First-principles data

DFT (r2SCAN) gives MnRhZnGa [F-43m] a nearest-neighbour Mn–Ga distance of 2.61 Å, a nearest-neighbour Mn–Zn distance of 2.61 Å and a nearest-neighbour Rh–Zn distance of 2.61 Å.
DFT (r2SCAN) predicts that Nb6MnGa [Pm-3] has a closest Nb–Nb contact distance of 2.53 Å, a nearest-neighbour Nb–Mn distance of 2.87 Å and a nearest-neighbour Nb–Ga distance of 2.89 Å.
r2SCAN+rVV10 predicts that triclinic C17H11NO4 [P-1, #2] has a nearest-neighbour C–H distance of 1.08 Å, a nearest-neighbour C–O distance of 1.21 Å, a closest C–C contact distance of 1.38 Å and a nearest-neighbour C–N distance of 1.40 Å.
r2SCAN+rVV10 gives monoclinic C13H9BF2N2S [Cc, #9] a nearest-neighbour C–H distance of 1.08 Å, a nearest-neighbour C–N distance of 1.34 Å, a closest C–C contact distance of 1.36 Å, a nearest-neighbour B–F distance of 1.39 Å and a nearest-neighbour C–S distance of 1.69 Å.
r2SCAN+U gives monoclinic AgCaCoF6 [Cc, #9] a nearest-neighbour Co–F distance of 1.92 Å, a nearest-neighbour Ca–F distance of 2.25 Å and a nearest-neighbour Ag–F distance of 2.41 Å.
r2SCAN+rVV10 gives KNaPb2As2 [P3m1] a nearest-neighbour Pb–As distance of 2.81 Å, a nearest-neighbour Na–As distance of 2.97 Å and a nearest-neighbour K–As distance of 3.21 Å.
DFT (r2SCAN) gives Mg3Ag2Zn3 [Pmmm] a closest Zn–Zn contact distance of 2.72 Å, a nearest-neighbour Mg–Zn distance of 2.74 Å and a nearest-neighbour Mg–Ag distance of 2.76 Å.
DFT (r2SCAN) gives hexagonal CuRhY [P-6m2, #187] a nearest-neighbour Rh–Cu distance of 2.44 Å and a nearest-neighbour Y–Rh distance of 3.03 Å.
r2SCAN+rVV10 gives HgBiAs [Cmcm] a nearest-neighbour Bi–As distance of 2.87 Å and a nearest-neighbour Hg–As distance of 2.90 Å.
DFT (r2SCAN) predicts that monoclinic CSi12Ti20 [P2/m, #10] has a nearest-neighbour Ti–C distance of 2.17 Å, a nearest-neighbour Ti–Si distance of 2.56 Å and a closest Ti–Ti contact distance of 2.56 Å.
DFT (r2SCAN) gives hexagonal AsN2STi4 [P-6m2, #187] a nearest-neighbour Ti–N distance of 2.12 Å, a nearest-neighbour Ti–S distance of 2.51 Å and a nearest-neighbour Ti–As distance of 2.60 Å.
r2SCAN+rVV10 predicts that monoclinic Br3F2ITl6 [C2/m, #12] has a nearest-neighbour Tl–F distance of 2.45 Å, a nearest-neighbour Tl–Br distance of 3.09 Å and a nearest-neighbour Tl–I distance of 3.40 Å.
DFT (r2SCAN) gives monoclinic LaO9Ta3 [C2/m, #12] a nearest-neighbour Ta–O distance of 1.89 Å and a nearest-neighbour La–O distance of 2.61 Å.
r2SCAN+rVV10 predicts that triclinic C12H12N2O3S [P-1, #2] has a nearest-neighbour C–H distance of 1.08 Å, a nearest-neighbour O–N distance of 1.22 Å, a nearest-neighbour C–N distance of 1.29 Å, a closest C–C contact distance of 1.36 Å, a nearest-neighbour C–O distance of 1.36 Å and a nearest-neighbour C–S distance of 1.74 Å.
DFT (r2SCAN) gives orthorhombic CuMg3S8Sn2 [Imm2, #44] a nearest-neighbour Cu–S distance of 2.31 Å, a nearest-neighbour Mg–S distance of 2.39 Å and a nearest-neighbour Sn–S distance of 2.50 Å.
DFT (r2SCAN) predicts that tetragonal Ir9TiV2 [P4/mmm, #123] has a nearest-neighbour V–Ir distance of 2.66 Å, a closest Ir–Ir contact distance of 2.68 Å and a nearest-neighbour Ti–Ir distance of 2.70 Å.
r2SCAN+rVV10 predicts that rhombohedral AtBi6O12 [R-3, #148] has a nearest-neighbour At–O distance of 2.09 Å and a nearest-neighbour Bi–O distance of 2.18 Å.
DFT (r2SCAN) gives orthorhombic O7TaYYb2 [Cmcm, #63] a nearest-neighbour Ta–O distance of 1.97 Å, a nearest-neighbour Yb–O distance of 2.15 Å and a nearest-neighbour Y–O distance of 2.30 Å.
DFT (r2SCAN) predicts that tetragonal HfMn4P2 [P42/mnm, #136] has a nearest-neighbour Mn–P distance of 2.29 Å and a nearest-neighbour Hf–P distance of 2.79 Å.
DFT (r2SCAN) gives monoclinic Ge4Ni7Y3 [C2/m, #12] a nearest-neighbour Ni–Ge distance of 2.37 Å and a nearest-neighbour Y–Ni distance of 2.83 Å.
r2SCAN+rVV10 gives orthorhombic C22H14Br2N2 [Pnc2, #30] a nearest-neighbour C–H distance of 1.08 Å, a nearest-neighbour C–N distance of 1.33 Å, a closest C–C contact distance of 1.39 Å and a nearest-neighbour C–Br distance of 1.90 Å.
DFT (r2SCAN) gives BaAu2Al [Pnma] a nearest-neighbour Au–Al distance of 2.57 Å and a nearest-neighbour Ba–Au distance of 3.30 Å.
DFT (r2SCAN) gives CsKPbO3 [Cmcm] a nearest-neighbour Pb–O distance of 2.04 Å, a nearest-neighbour K–O distance of 2.56 Å and a nearest-neighbour Cs–O distance of 3.11 Å.
DFT (r2SCAN) predicts that LaIr2Al2 [I4/mmm] has a nearest-neighbour Ir–Al distance of 2.45 Å and a nearest-neighbour La–Ir distance of 3.34 Å.
r2SCAN+U+rVV10 gives tetragonal BaCl4Co [I41/amd, #141] a nearest-neighbour Co–Cl distance of 2.27 Å and a nearest-neighbour Ba–Cl distance of 3.10 Å.
DFT (r2SCAN) predicts that hexagonal Ba2In6Sn3 [P-62m, #189] has a nearest-neighbour In–Sn distance of 2.98 Å and a nearest-neighbour Ba–Sn distance of 3.70 Å.
DFT (r2SCAN) predicts that monoclinic CdLi4 [C2/m, #12] has a closest Li–Li contact distance of 2.91 Å and a nearest-neighbour Li–Cd distance of 2.96 Å.
DFT (r2SCAN) predicts that tetragonal Bi2O6Zn [P42/mnm, #136] has a nearest-neighbour Zn–O distance of 2.08 Å and a nearest-neighbour Bi–O distance of 2.10 Å.
DFT (r2SCAN) predicts that orthorhombic NbTi3Zn4 [Pmmm, #47] has a nearest-neighbour Ti–Zn distance of 2.67 Å and a nearest-neighbour Nb–Zn distance of 2.72 Å.
DFT (r2SCAN) gives orthorhombic Al5CaCu3 [Cmcm, #63] a nearest-neighbour Cu–Al distance of 2.39 Å and a nearest-neighbour Ca–Cu distance of 3.29 Å.
DFT (r2SCAN) predicts that orthorhombic Ag7Ga5La [Imm2, #44] has a closest Ga–Ga contact distance of 2.63 Å, a nearest-neighbour Ag–Ga distance of 2.69 Å, a closest Ag–Ag contact distance of 2.81 Å and a nearest-neighbour La–Ag distance of 3.21 Å.
DFT (r2SCAN) predicts that rhombohedral Fe8Nb3Sc [R3m, #160] has a closest Fe–Fe contact distance of 2.44 Å, a nearest-neighbour Nb–Fe distance of 2.84 Å and a nearest-neighbour Sc–Fe distance of 2.87 Å.